Simulation summary

Task: estimate the PBE result for tetragonal SrCaRu2O6 [No. 121] ((001) in-plane biaxial strain of +1.2%).
Answer: out-of-plane strain ε_⊥ for the (001) orientation -0.871 %

Task: estimate the r2SCAN result for orthorhombic aluminum(III) oxide [No. 58] (remark: doubtful).
Answer: harmonic mean of the directional hole effective masses 2.368 mₑ

Q: What does PBEsol0 give for monoclinic Pb4Se3Te [No. 12] ((100) in-plane biaxial strain of +1.5%)?
A: The calculated band gap E_g is 1.1 eV.

Task: estimate the PBE result for trigonal Al5GaP6 [No. 157] ((0001) in-plane biaxial strain of -0.8%).
Answer: unit-cell parameter a 6.678 Å, unit cell dimension c 6.410 Å, theoretical density 2.619 g/cm3, mean distance to the closest neighbouring atom 2.370 Å, shortest P nearest-neighbour distance 2.368 Å and maximum first-shell bond length around phosphorus 2.393 Å

Task: estimate the GW (G0W0 from PBE) result for aluminium nitride (+1% (0001) biaxial strain, out-of-plane dimension fixed).
Answer: calculated band gap E_g 5.4 eV
In experiments on unstrained AlN (wurtzite, P63mc), the band gap is 6.2 eV (298 K).

Task: estimate the PBEsol result for InGaZnO4 [R3m] (+2% biaxial strain in the (0001) plane).
Answer: calculated lowest direct band-gap energy E_dir 1.131 eV
In experiments on unstrained InGaZnO4 (R-3m), the band gap is 3.5 eV (single crystal).

Q: What does PET-OMat-S (machine-learned potential) give for tetragonal Ti5C2N3 [No. 139] (+3% [001] uniaxial strain)?
A: The average volume per atom is 10 A^3/atom.

Q: What does PBE+D3(BJ) give for Pb9TiO11 [P4] (-0.75% biaxial strain in the (001) plane)?
A: The average volume per atom is 19 A^3/atom.